Calculated properties

* ordered Ge$_{0.25}$Si$_{0.75}$ (P$\bar{4}$m2, tetragonal), gold substitutional on silicon, an ordered alloy, on the 2g site with 2 Si + 2 Ge neighbours at a mean 2.38 Å, with the pure elements as reservoirs: rev-vdW-DF2 with HSE06 band edges (remark: not checked against measurements) formation energy (E$_F$ = E$_g$/2) 1.56 eV, preferred defect charge q with the electron chemical potential at mid-gap 0.00 e
* diamond cubic Si (Fd-3m), B on Si's site next to Te on Si's site, in its lowest form at each charge: DD-r²SCAN donor level (+/0) above E$_v$ 0.96 eV, dε(+1/0)/dP, referenced to the VBM -7 meV/GPa, pressure coefficient of E$_C$ − ε(+1/0) -10 meV/GPa
* RuAl (Pm$\bar{3}$m, cubic), randomly distributed Al vacancies, 11.8 per 100 lattice sites, or 24% of the Al sites: r²SCAN on PBEsol geometries (remark: run without spin, though such a defect may be magnetic) density of states at the Fermi level 0.81 states/(eV atom)
* surface reaction CH$_3$NH* → CH$_3$N* + H* on the Al-terminated γ-TiAl(110) surface: r²SCAN+rVV10//rev-vdW-DF2 (remark: not checked against measurements; the slab's lower magnetic state isn't used) reaction energy with each species adsorbed separately -0.63 eV
* hcp Ti, platinum substitutional: DFT (PBEsol) (remark: this method missed its lab check) formation energy relative to the unstrained crystal at -1.5% hydrostatic volume strain -46 meV, formation energy relative to the unstrained crystal at +1.5% hydrostatic volume strain 47 meV, strain-induced change in formation energy, (001) biaxial strain of -2% -87 meV, strain-induced change in formation energy, (001) biaxial strain of +2% 68 meV, change in defect formation energy at -1% strain under uniaxial stress along [100] -18 meV, change in defect formation energy at +1% strain under uniaxial stress along [100] 6 meV
* a Si dangling bond (backed by two Si and one O) near the interface of SiO2 on Si(001), 1.2 Å into the Si from interface 1, total charge 0, reaction: Si-H → H in one of that atom's back bonds: r²SCAN + harmonic transition-state theory (remark: one path at one site in one model; only H's modes are counted; no tunnelling; the same calculation in HSE06 missed its lab check) hydrogen-to-deuterium isotope effect on the forward reaction rate at 125 °C 1.8, hydrogen-to-deuterium isotope effect on the forward reaction rate at 400 °C 1.6
* amorphous indium gallium zinc oxide with an atomic ratio of In:Ga:Zn = 4:1:1, O atom (neighbours Zn at 2.00 Å (which has 4 O), In at 2.11 Å (5 O), In at 2.36 Å (5 O), In at 2.41 Å (5 O)), defect-free, quenched sample 3, 1 eV broadening, energy scale calibrated to ZnO's measured peak: LAK with a full core hole on r²SCAN geometries (remark: such values missed their lab check; a learned potential made the glass) onset energy of the oxygen K-edge NEXAFS spectrum at the 0.25 Mb level 531.31 eV, O K-edge XAS centroid (528–548 eV) 538.03 eV, O K-edge XAS peak position (1st of 2 peaks) 533.2 eV, O K-edge NEXAFS peak energy (2nd peak out of 2) 538.0 eV
* wurtzite-structure Al$_{0.83}$Sc$_{0.17}$N with 16.7% of its cation sites occupied by Gd, stress-free, one quasi-random Al32Sc8Gd8N48 cell, single domain: r²SCAN+rVV10 (remark: not checked against measurements) elastic stiffness C$_{11}$ 270 GPa, elastic stiffness C$_{12}$ 141 GPa, elastic stiffness C$_{13}$ 123 GPa, elastic stiffness C$_{33}$ 232 GPa, elastic stiffness C$_{44}$ 84 GPa
* pair of neutral Mg and Cd atoms in vacuum, lowest electronic state found, head-on collision, by centre-of-mass energy: scalar-relativistic Hartree-Fock (remark: not checked against measurements) minimum internuclear distance at a collision energy of 1 eV 2.537 Å, minimum internuclear distance at a collision energy of 3 eV 2.101 Å, minimum internuclear distance at a collision energy of 10 eV 1.633 Å, minimum internuclear distance at a collision energy of 30 eV 1.301 Å, minimum internuclear distance at a collision energy of 100 eV 1.010 Å, minimum internuclear distance at a collision energy of 300 eV 0.759 Å
* a-In-Ga-Zn-O with an In:Ga:Zn atomic ratio of 2:1:2: DFT (r2SCAN) (remark: a learned potential made the glass) high-frequency dielectric constant 4.21, density 6.03 g/cm³
* amorphous In-Zn oxide (In:Zn = 2:1), O atom (bonded to 4 In; 3.21 Å from the defect) at an O vacancy (charge 0; the missing O was bonded to 3 In; nearest metals In at 1.7 Å, In at 1.8 Å, In at 2.8 Å, In at 3.3 Å and In at 3.7 Å): DFT (r2SCAN) (remark: not checked against measurements; a learned potential made the glass; with the core hole its sign may differ) initial-state O 1s core-level binding energy shift relative to the O average in the defect-free film 0.32 eV, defect-induced initial-state shift in the O 1s binding energy of the same atom 0.04 eV
* N on O's site in amorphous In-Zn oxide (In:Zn = 1:2), at an O site originally bonded to In at 2.11 Å, In at 2.13 Å, In at 2.26 Å, In at 2.32 Å: DFT (r2SCAN) (remark: a learned potential made the glass; not checked against measurements, and a related check on crystals missed; the RPA puts such levels lower in energy; one site in one model; includes a lasting rearrangement of the glass) transition level (+/−) below E$_c$ 0.45 eV
* gaseous SnCl2(OiPr), name: dichloro(isopropoxo)tin: ωB97X-D3(BJ) q$_{Hirshfeld}$(Sn) 0.53 e, least positive Hirshfeld charge at a single Cl center -0.20 e, most positive chlorine Hirshfeld atomic charge -0.18 e, isopropoxide ligand charge (Hirshfeld) -0.15 e, Hirshfeld N$_α$ − N$_β$ for the Sn atom 0.56, min. Hirshfeld spin on one Cl atom 0.13
* polar orthorhombic (Pca21) Hf0.5Zr0.5O2 with Y on 6.25% of the cation sites and compensating vacancies on 1.56% of the O sites, clamped to the polar phase's (111) plane at +3% biaxial strain, in its own lowest orientation, one quasi-random Hf15Zr15Y2O63 cell: DFT (PBEsol) (remark: not checked against measurements) smallest pseudocubic lattice constant 5.118 Å, b$_{pc}$ (a$_{pc}$ ≤ b$_{pc}$ ≤ c$_{pc}$) 5.128 Å, longest pseudocubic lattice constant 5.311 Å
* Mg$_2$Pb (Pnma, orthorhombic), r2SCAN structure, axes b < a < c: hybrid DFT (HSE06) G/A (ballistic) across (111) 0.283 ×10¹⁵ S/m²
* clean NiAl(110), reaction aniline → NHPh* + H* (by N-H scission), 0.92 nm² cell: rev-vdW-DF2//r²SCAN+rVV10 (remark: r2SCAN+rVV10 missed its lab check on barriers) activation energy from the adsorbed state 1.03 eV, E$_{TS}$ relative to the separated reactants 0.05 eV